Relaxed structures from a DFT study of these cases:
- (cyclopentadienyl)tris(dimethylamido)hafnium adsorbed on Ru(0001), with a full layer of H in fcc hollows
- the reaction HfCp(NMe2)3 → C11H22HfN3* + H* (by C-H scission; HfCp(NMe2)3 = (cyclopentadienyl)tris(dimethylamido)hafnium) on Ru(0001), with a full layer of H in fcc hollows
- the reaction HfCp(NMe2)3 → Hf(NMe2)3* + C5H5* (HfCp(NMe2)3 = (cyclopentadienyl)tris(dimethylamido)hafnium) on Ru(0001), with a full layer of H in fcc hollows
- the reaction HfCp(NMe2)3 → Hf(C5H5)(NMe2)2* + NMe2* (HfCp(NMe2)3 = (cyclopentadienyl)tris(dimethylamido)hafnium) on Ru(0001), with a full layer of H in fcc hollows

They can include metastable forms and reference structures, such as a clean host or a free molecule. Learned potentials proposed many of the starting structures, and made any amorphous part.

A slab (H16Ru64), relaxed in r2SCAN+rVV10 with the first 32 atoms held:
80
Lattice="10.788 0 0 -5.394 9.3427 0 0 0 30" pbc="T T F"
Ru 0 1.557 6
Ru 2.697 1.557 6
Ru 5.394 1.557 6
Ru 8.091 1.557 6
Ru -1.349 3.893 6
Ru 1.349 3.893 6
Ru 4.046 3.893 6
Ru 6.743 3.893 6
Ru -2.697 6.229 6
Ru 0 6.229 6
Ru 2.697 6.229 6
Ru 5.394 6.229 6
Ru -4.045 8.564 6
Ru -1.348 8.564 6
Ru 1.349 8.564 6
Ru 4.046 8.564 6
Ru 1.349 0.779 8.126
Ru 4.046 0.779 8.126
Ru 6.743 0.779 8.126
Ru 9.44 0.779 8.126
Ru 0 3.114 8.126
Ru 2.697 3.114 8.126
Ru 5.394 3.114 8.126
Ru 8.091 3.114 8.126
Ru -1.348 5.45 8.126
Ru 1.349 5.45 8.126
Ru 4.046 5.45 8.126
Ru 6.743 5.45 8.126
Ru -2.697 7.786 8.126
Ru 0 7.786 8.126
Ru 2.697 7.786 8.126
Ru 5.394 7.786 8.126
Ru -0.003 1.559 10.235
Ru 2.693 1.559 10.235
Ru 5.391 1.559 10.235
Ru 8.087 1.559 10.235
Ru -1.352 3.895 10.235
Ru 1.345 3.896 10.236
Ru 4.042 3.894 10.235
Ru 6.739 3.896 10.235
Ru -2.7 6.231 10.235
Ru -0.004 6.23 10.235
Ru 2.694 6.231 10.235
Ru 5.39 6.231 10.235
Ru -4.049 8.566 10.235
Ru -1.352 8.567 10.235
Ru 1.345 8.566 10.235
Ru 4.042 8.567 10.235
Ru 1.346 0.78 12.343
Ru 4.043 0.781 12.343
Ru 6.74 0.78 12.343
Ru 9.437 0.781 12.344
Ru -0.002 3.116 12.343
Ru 2.694 3.116 12.343
Ru 5.392 3.116 12.343
Ru 8.088 3.116 12.343
Ru -1.351 5.451 12.343
Ru 1.346 5.452 12.344
Ru 4.043 5.451 12.342
Ru 6.74 5.452 12.344
Ru -2.699 7.787 12.343
Ru -0.003 7.787 12.343
Ru 2.695 7.787 12.343
Ru 5.391 7.787 12.343
H 2.695 0.002 13.377
H 5.391 0.002 13.378
H 8.088 0.002 13.378
H 10.785 0.002 13.378
H 1.346 2.337 13.377
H 4.043 2.338 13.378
H 6.74 2.337 13.378
H 9.437 2.338 13.378
H -0.002 4.673 13.378
H 2.694 4.673 13.378
H 5.391 4.673 13.378
H 8.089 4.673 13.378
H -1.351 7.008 13.377
H 1.345 7.009 13.378
H 4.043 7.008 13.377
H 6.74 7.009 13.378

A slab (C11H39HfN3Ru64), relaxed in r2SCAN+rVV10 with the first 32 atoms held:
118
Lattice="10.788 0 0 -5.394 9.3427 0 0 0 30" pbc="T T F"
Ru 0 1.557 6
Ru 2.697 1.557 6
Ru 5.394 1.557 6
Ru 8.091 1.557 6
Ru -1.348 3.893 6
Ru 1.349 3.893 6
Ru 4.046 3.893 6
Ru 6.743 3.893 6
Ru -2.697 6.229 6
Ru 0 6.229 6
Ru 2.697 6.229 6
Ru 5.394 6.229 6
Ru -4.045 8.564 6
Ru -1.348 8.564 6
Ru 1.349 8.564 6
Ru 4.046 8.564 6
Ru 1.349 0.779 8.126
Ru 4.045 0.779 8.126
Ru 6.743 0.779 8.126
Ru 9.44 0.779 8.126
Ru 0 3.114 8.126
Ru 2.697 3.114 8.126
Ru 5.394 3.114 8.126
Ru 8.091 3.114 8.126
Ru -1.348 5.45 8.126
Ru 1.349 5.45 8.126
Ru 4.046 5.45 8.126
Ru 6.743 5.45 8.126
Ru -2.697 7.786 8.126
Ru 0 7.786 8.126
Ru 2.697 7.786 8.126
Ru 5.394 7.786 8.126
Ru -0.003 1.549 10.242
Ru 2.698 1.554 10.227
Ru 5.386 1.553 10.225
Ru 8.085 1.554 10.24
Ru -1.351 3.893 10.212
Ru 1.35 3.894 10.239
Ru 4.042 3.891 10.224
Ru 6.736 3.895 10.233
Ru -2.709 6.237 10.241
Ru 0 6.231 10.235
Ru 2.7 6.234 10.235
Ru -4.058 8.558 10.233
Ru -1.352 8.571 10.223
Ru 1.341 8.568 10.222
Ru 4.059 8.554 10.249
Ru 5.388 6.25 10.25
Ru 1.335 0.778 12.325
Ru 6.741 0.772 12.328
Ru 9.426 0.794 12.332
Ru -0.015 3.125 12.331
Ru 2.691 3.124 12.335
Ru 5.389 3.12 12.313
Ru 8.093 3.118 12.334
Ru -1.352 5.435 12.33
Ru 1.34 5.447 12.343
Ru 4.023 5.439 12.335
Ru 6.749 5.436 12.328
Ru -2.706 7.777 12.317
Ru 0.003 7.783 12.327
Ru 2.674 7.78 12.338
Ru 4.039 0.777 12.461
Ru 5.377 7.783 12.735
H 6.762 2.336 13.33
H 1.324 2.354 13.316
H 5.376 4.679 13.331
H -3.913 6.928 13.349
H -1.314 6.97 13.314
H 5.318 0.021 13.448
H 0.004 0.169 13.357
H 4.065 2.266 13.438
H 9.428 2.351 13.378
H -2.688 4.664 13.377
H -0.003 4.676 13.381
H 2.684 4.666 13.384
H 3.862 6.904 13.38
H 1.329 7.008 13.379
H 2.677 9.339 13.356
H 2.728 0.057 13.454
N 5.338 7.767 14.804
H -2.361 7.256 15.027
H 9.676 0.22 15.101
H 6.353 5.949 15.11
H 6.736 3.535 15.218
H 1.095 1.093 15.307
H 4.991 3.671 15.372
H 4.605 5.862 15.362
H 3.319 8.105 15.352
Hf 3.985 0.958 15.479
H 0.623 2.776 15.469
C 5.495 6.508 15.488
C 4.329 8.54 15.482
H 7.846 1.614 15.615
C 5.878 3.232 15.831
H 0.208 7.554 15.753
C -1.997 7.857 15.844
N 5.783 1.784 15.901
C 1.228 1.982 15.93
N 2.623 2.38 16.015
H 7.074 0.154 16.234
H 2.289 4.45 16.225
C -0.645 8.003 16.243
C 7.066 1.24 16.292
H 5.63 6.677 16.565
H 4.536 8.568 16.562
C -2.803 8.597 16.733
H -3.874 8.691 16.664
C 2.72 3.605 16.782
H 6.009 3.672 16.832
H 0.81 1.77 16.928
H 3.75 3.851 17.03
H 7.343 1.546 17.313
C -0.628 8.84 17.382
H 2.161 3.518 17.726
C -1.958 9.218 17.677
H 0.245 9.155 17.93
H 3.126 0.535 18.475
